First-principles data

We ran r2SCANh on orthorhombic Ag2 Hg1 Se4 Si1 (space group No. 31) and found that its average volume per atom is 25.7 Å3/atom.

We ran DFT (r2SCAN) on monoclinic B1 Cu1 S1 Se1 (space group No. 9) and found that its average volume per atom is 15.4 Å3/atom.

When cubic Cr4 Se8 Si1 (space group No. 216) is calculated with hybrid DFT (HSE06), the calculated smallest valence-to-conduction band separation at the same k-point is 0.77 eV.

When α-gallium germanium telluride is calculated with DFT (r2SCAN), the ε_elec from r2SCAN is 10.28.